Calculated properties

RPBE run on La at the Σ5 (310)[001] symmetric tilt grain boundary in fcc Cu, one solute atom per 0.81 nm² (remark: the same calculation in r2SCAN missed its lab check) finished: minimum segregation energy over all sites, relative to a substitutional site in bulk Cu (negative if bound) = -2.33 eV
binary-encounter-Bethe (BEB) theory on G0W0 levels//ωB97X-D3(BJ) run on gaseous Zn(NEtMe), name: (ethylmethylamido)zinc (remark: not checked against measurements) finished: total electron impact ionisation cross-section at 50 eV = 13.9 Å², total electron impact ionisation cross-section at 70 eV = 14.8 Å², total electron impact ionisation cross-section at 100 eV = 14.5 Å², total electron impact ionisation cross-section at 200 eV = 12.0 Å², total electron impact ionisation cross-section at 500 eV = 7.42 Å², total electron impact ionisation cross-section at 1000 eV = 4.65 Å²
G0W0@ωB97X-D3(BJ)//ωB97X-D3(BJ) run on gaseous triazole, name: 1,2,4-triazole (remark: not checked against measurements) finished: EB of occupied level 9 (numbered from the HOMO, degenerate levels grouped) = 20.6 eV, EB of occupied level 10 (numbered from the HOMO, degenerate levels grouped) = 21.3 eV, EB of occupied level 11 (numbered from the HOMO, degenerate levels grouped) = 26.4 eV, EB of occupied level 12 (numbered from the HOMO, degenerate levels grouped) = 28.0 eV, EB of occupied level 13 (numbered from the HOMO, degenerate levels grouped) = 33.1 eV
rev-vdW-DF2 run on the reaction Zn(C2H5)2* → Zn(C2H5)* + C2H5* on Ru(0001) precovered with 3.1 Me-amd per nm², 1.59 nm² cell, Me-amd: N,N'-dimethylacetamidinate (remark: this method missed its lab check on clean surfaces' barriers; any barrier to entering the layer is left out) finished: transition-state energy referenced to the vapor-phase reactant = -0.65 eV
RPBE//rev-vdW-DF2 run on Al(C2H5)2Cl on the (001) face of Al/Cu-terminated η2-CuAl in the b < c < a setting (remark: the same calculation in rev-vdW-DF2 missed its lab check on binding energies) finished: adsorption Gibbs free energy ΔG_ads(T, p) at T = 200 °C and p = 10 Pa, harmonic approximation = 0.68 eV, adsorption Gibbs free energy ΔG_ads(T, p) at T = 300 °C and p = 10 Pa, harmonic approximation = 0.95 eV, adsorption Gibbs free energy ΔG_ads(T, p) at T = 400 °C and p = 10 Pa, harmonic approximation = 1.23 eV
r2SCAN+rVV10 run on individual Ge atom on the (100) surface of Ta finished: energy change upon incorporation by exchange with a surface atom = 2.190 eV
PBEsol on HSE06 geometries run on Si4O5N2 film on the Si(001) substrate, O vacancy with added F (charge -1; 2.1 Å into the amorphous Si4O5N2 from the interface; nearest its centre are Si at 0.5 Å, O at 1.5 Å and O at 1.5 Å) in a stack (remark: atoms' shifts narrowly missed their lab check; one small model of the interface) finished: change in initial-state O 1s binding energy caused by the defect at one atom 4.5 Å from its centre = -0.28 eV, change in initial-state Si 2p binding energy caused by the defect at one atom 4.5 Å from its centre = -0.40 eV, initial-state Si 2p core-level shift (CLS) in binding energy due to the defect for a single atom at 4.9 Å from its centre (lower in value of 2 inequivalent sites there) = -0.52 eV, initial-state Si 2p core-electron binding energy shift (ΔCEBE) induced by the defect on one atom lying 4.9 Å from its centre, the higher in value of 2 classes at that radius = -0.29 eV, change in initial-state O 1s binding energy caused by the defect at one atom 5.0 Å from its centre = -0.15 eV
r2SCAN+rVV10 run on TiO2(001) (anatase, hydroxylated, terminal OH at 4.7 nm⁻²), Ti atom (in I3Ti; bonded to 3 I, and to 2 O of the surface) of the adsorbed product of the step O-H* + TiI4 → O-TiI3* + HI, adsorbed at a surface density of 0.78 × 10¹⁴ per cm² (remark: the real surface's full reconstruction is left out; the product may have lower forms) finished: minimum bond distance r_min(Ti–I) = 2.55 Å, largest bond length d(Ti–I) = 2.68 Å, shortest Ti–O bond length to the surface = 1.82 Å, longest Ti–O bond length to the surface = 2.08 Å, height relative to the topmost heavy atom of the surface before adsorption = 1.3 Å
PBEsol ΔSCF on r2SCAN+rVV10 geometries run on low-cristobalite SiO2 (101) facet carrying trimethylsilyloxy groups at 2.4/nm² and OH at 2.4/nm², C atom (in a molecule with no bond to the surface; bonded to 2 C and Si) of intact adsorbed SiPh(OMe)3, adsorbed at a surface density of 0.61 × 10¹⁴ per cm² (remark: not checked against measurements; one of several forms of this termination) finished: core-level C 1s binding-energy shift (relative to C bonded to 2 C and Si in gaseous SiPh(OMe)3) = -0.26 eV
rev-vdW-DF2//r2SCAN+rVV10 run on O2 adsorbed on Ge(100)-(2×1), with one SH and one H on each dimer, and every SH on the same side of the row, coverage 0.78 per nm², intact (remark: not checked against measurements; at best metastable, as a reacted form is lower in r2SCAN+rVV10) finished: adsorption energy, negative when adsorption is favourable = -0.09 eV
DFT-PBEsol run on GaN, Re substitutional on Ga, charge state +2, 2 unpaired electrons (remark: from a small supercell, whose images affect the defect strongly) finished: minimum principal value of the onsite force-constant tensor Φii of the rhenium atom = 26.2 eV/Å², intermediate principal value of the onsite force-constant tensor Φii of the rhenium atom = 30.8 eV/Å², Re self-force constant along the stiffest principal axis = 30.8 eV/Å²
r2SCAN on HSE06 geometries run on GaP, complex formed by a Te substitutional on P and a vacancy on the Ga sublattice, charge +1, spin 3/2, about C3v symmetry, nucleus: P with 4 Ga at 2.36 Å, 3.79 Å from the atom with the most spin, mean of 6 alike (remark: the ground state is unsure; the isotropic part lacks core polarization) finished: A_iso(³¹P) = 13.4 MHz, axial hyperfine parameter b of phosphorus-31 (with A∥ = a + 2b) = 6.55 MHz
rev-vdW-DF2 run on β-Si3N4(0001) functionalized with NH2 at 6.0/nm² and NH at 6.0/nm², band of the scissor of NH2 bonded to Si (2 modes per cell) at the reacting site after the step N-H* + Mo(NtBu)2(NMe2)2 → N-Mo(NtBu)2(NMe2)* + HNMe2, 1.5 nm² per periodic cell (remark: not checked against measurements; the product may have lower forms) finished: infrared band strength per cell for out-of-plane polarisation = 36 km/mol
r2SCAN+rVV10 run on free-standing (100) slab of polar orthorhombic (Pca21) ZrO2 with 6 cation layers, P ∥ c, bare 1×2 surface cell (51 Å²), 1 Sn_Zr in the middle of the film (remark: not checked against measurements; the doped film is only metastable) finished: solution energy (taking up rutile SnO2 and giving off monoclinic ZrO2) = 0.276 eV per Sn, absolute change in vacuum-level offset upon doping = 0.20 eV
r2SCAN+rVV10 run on S-substituted polar orthorhombic ZrO2 (Pca2_1) with S on 3.12% of the anion sites, stress-free Zr32O62S2 supercell, uniform polarization switching through the Pbcm phase, oxygen passing through the cation planes finished: mean anion displacement relative to the cations = 0.613 Å, average effective charge carried by an anion during switching = -2.04 e
DFT-PBEsol run on cation-codoped polar orthorhombic Hf0.5Zr0.5O2 containing Al (6.25% of cation sites) and Ta (6.25% of cation sites), (001)-oriented film at -2% epitaxial strain, biaxial, one Hf14Zr14Al2Ta2O64 special quasirandom structure, uniform switching through the t-phase (remark: not checked against measurements; the tetragonal structure is distorted) finished: polarization reversal barrier = 62.2 meV per formula unit, energy difference between the reversed and initial states at fixed dopant positions = 2.7 meV per formula unit, switched charge density along c divided by two (Ps) = 57.2 μC/cm²
r2SCAN+rVV10//rev-vdW-DF2 run on reaction Ni(tmeda)Cl2* + SiH3* → Ni(tmeda)Cl* + SiH3Cl* on Ni/Si-terminated NiSi(010) (axes b < a < c), tmeda: tetramethylethylenediamine (remark: the same calculation in rev-vdW-DF2 missed its lab check; a pose with a barely broken bond is lower; the path may rise further; only an estimate, as no saddle converged) finished: E_act vs. separately adsorbed reactants = 0.39 eV
r2SCAN+rVV10 run on a-Si2N2O, reaction Si-N + HCl → Si-Cl + H-N of one molecule with one Si-N bond, at one 1.73 Å bond picked for a low transition state, with the attacked Si bonded to 1 O and 3 N, and the leaving N to 3 Si at angles of 93° and 156° to the bond, at the transition state (remark: a learned potential made the glass; the attacked bond doesn't fully break; a higher saddle may lie on the way) finished: Si–N distance for the scissile bond (attacked to departing atom) = 1.90 Å, Si–Cl distance (attacked atom to the molecule's Cl) = 2.78 Å, Cl(molecule)–H(transferred) distance = 1.73 Å, N(leaving)–H(transferred) distance = 1.12 Å
DFT-r2SCAN run on InGaZnO4 (space group R3m) with 4% Ge substitution on the Ga sublattice (4.9×10²⁰ cm⁻³), Ga and Zn on separate crystal planes, periodically arranged neutral dopants, cell fixed to the undoped r2SCAN one, spin-orbit interaction omitted (remark: not checked against measurements) finished: band velocity at the Fermi surface normalized to the undoped band's (corrected for the dopant array's band folding) = 1.01, spectral weight of the band crossing EF after unfolding = 98 %, germanium admixture in the band at the Fermi energy = 1.5 %, contribution of the replaced host atom to the band at the Fermi surface before doping = 0.6 %
HSE06 ΔSCF on r2SCAN geometries run on amorphous In-Ga oxide (In:Ga = 1:5), In atom (neighbours O at 2.04, 2.09, 2.13, 2.13 and 2.39 Å; nearest metal Ga at 3.12 Å; 2.67 Å from the defect) at an O vacancy (charge +2; the missing O was bonded to 1 In and 2 Ga; nearest metals Ga at 2.5 Å, In at 2.7 Å, In at 3.4 Å, Ga at 3.6 Å and Ga at 3.7 Å) (remark: not checked against measurements; a learned potential made the glass; includes a lasting rearrangement of the glass; without the cell's charged background, about 0.2 eV higher per unit of positive charge) finished: In 3d core-level shift (CLS) from the mean In binding energy in the pristine film = 0.47 eV
harmonic transition-state theory on RPBE//rev-vdW-DF2 run on the reaction HCOOH* → HCOO* + H* on Mo(321) precovered with 7.2 Cl per nm², 1.11 nm² cell finished: base-10 logarithm of the per-site reverse rate constant in s⁻¹ at 300 °C and unit coverages = 4.3
DD-PBE0 on HSE06 geometries run on cubic diamond (C), Co substitutional, 0 charge state, S = 1/2, near-C2v symmetry finished: total spin-up minus spin-down population of the C atoms = 0.47 electrons, total spin-up minus spin-down population of the Co atoms = 0.53 electrons
ωB97M-V//ωB97X-D3(BJ) run on gaseous Cr(CO)5(PH3), name: pentacarbonyl(phosphine)chromium finished: weight of Cr-centered 3d orbitals in the vertical-ionization hole orbital = 69 %, weight of O-centered 2p orbitals in the vertical-ionization hole orbital = 16 %, weight of C-centered 2p orbitals in the vertical-ionization hole orbital = 10 %, root-mean-square radius of the orbital emptied on vertical ionisation = 1.7 Å
DFT-r2SCAN run on SiGe (F-43m) with S on 1.56% of the Ge sites (3.7×10²⁰ cm⁻³), ordered alloy, periodic array of neutral dopants, at the undoped r2SCAN lattice, a competing form, site symmetry 3m (remark: not checked against measurements) finished: excess energy over the preferred structure with the dopant on a site of -43m symmetry = 0.01 eV, average first-shell distance around sulfur = 2.484 Å, length of the shortest bond to sulfur = 2.351 Å, maximum nearest-neighbor (NN) distance d_max of S = 2.885 Å, S off-centering distance = 0.27 Å, net magnetic moment per dopant = 0.63 μB
r2SCAN with HSE06 band edges run on Dy2O3 (Ia-3), Re on Dy's site, on the 8a site with 6 O neighbours at a mean 2.28 Å finished: ZPL (e⁻ capture at q = +2) = 3.11 eV, Franck–Condon relaxation energy on electron trapping by the +2 charge state = 0.92 eV, ⟨ħω⟩ (e⁻ capture, initial q = +2) = 75 meV, lower limit of the Huang-Rhys parameter for electron capture at q = +2 = 12.2, configuration-coordinate crossing-point barrier for electron capture by the +2 charge state = 1.31 eV, luminescence band width at 300 K for capture of an electron by the defect with charge +2 = 0.65 eV
r2SCAN+rVV10 run on cation-codoped polar orthorhombic Hf0.5Zr0.5O2 containing Si (3.12% of cation sites) and Ce (3.12% of cation sites), zero stress, single Hf15Zr15SiCeO64 SQS cell, homogeneous polarization switching with polar and spacer layers interchanged finished: mean anion displacement relative to the cations = 0.527 Å, average effective charge carried by an anion during switching = -1.95 e
DFT-r2SCAN run on an extra Co atom in amorphous Y2O3, charge +3, mean over cells' lowest sites (remark: a learned potential made the glass) finished: Bader effective charge of Co, positive for electron loss = 1.44 e, total magnetisation = 3 μB
ωB97X-D3(BJ) run on gaseous Pd(NH2)(acac), name: (acetylacetonato)(amido)palladium finished: internuclear separation R(Pd–N) = 1.904 Å, shortest centre–ligand Pd–O bond distance = 1.987 Å, largest Pd–O separation between centre and ligand = 2.040 Å, smallest N–Pd–O bond angle = 99 degrees, ∠(N–Pd–O)_max = 167 degrees, O–Pd–O valence angle = 94 degrees
DFT-r2SCAN run on Cu2Al3 (P-3m1), free-standing 0.78 nm thick (10-10) film, 7 atomic layers, both faces Al-terminated, 300 K, current along [1-210] (remark: not checked against measurements) finished: Sharvin conductance per width GSh/W at a Fermi-level offset of -0.2 eV = 7.74 G₀/nm, Sharvin conductance per width GSh/W at a Fermi-level offset of -0.1 eV = 7.99 G₀/nm, Sharvin conductance per width GSh/W at a Fermi-level offset of +0.1 eV = 9.27 G₀/nm, Sharvin conductance per width GSh/W at a Fermi-level offset of +0.2 eV = 8.24 G₀/nm
ωB97X-D3(BJ) run on product complex of the gas-phase ligand exchange SiH(CH3)2(N(CH3)2) + Al(CH3)3 → Si(CH3)3(N(CH3)2) + AlH(CH3)2, multiplicity: singlet finished: entropy relative to the separated reactants at 298 K and 1 bar = -219.1 J/(mol K), r(N–Al) for the extra bond linking the two reactants = 2.07 Å, Mayer bond order (MBO) of the additional N–Al bond linking the reactants = 0.45, Hirshfeld fragment charge (first reactant) = 0.18 e
HSE06 (partly with r2SCAN force constants) + T-matrix and Boltzmann transport run on ZnInGaO4 (R3m, No. 160), Mn substitutional on In, ordered structure, charge state +1, 3 unpaired electrons, phonon-carrier scattering neglected, defect concentration 1×10²⁰ cm⁻³, directionally averaged (remark: the same calculation in r2SCAN missed its lab check on dopants that give free carriers; the defect's scattering is probably a little low; leaves out scattering by the defect's spin or reorientation; the change in the bonds probably reaches beyond the atoms calculated; the real, disordered material conducts heat much less well) finished: κ_lat(200 K) = 36.5 W m⁻¹ K⁻¹, κ_lat(400 K) = 15.8 W m⁻¹ K⁻¹, κ_lat(600 K) = 10.1 W m⁻¹ K⁻¹
r2SCAN+rVV10 run on a-Nb2O5, reaction Nb-O + HBr → Nb-Br + H-O of one molecule with one Nb-O bond, attack on Nb bonded to 7 O, cleaving one typical 1.94 Å bond to O that bridges 2 Nb at 166° (remark: a learned potential made the glass) finished: ΔZPE of the pre-reaction complex (vs. free molecule + bare glass) = 0.07 eV